Calculated properties

InNa (Pm-3m)
functional: WC
remark: doubtful: it includes the strain energy of another functional's geometry
enthalpy of mixing ΔH_mix with respect to pure Im-3m sodium and Im-3m indium: -65.65 meV/atom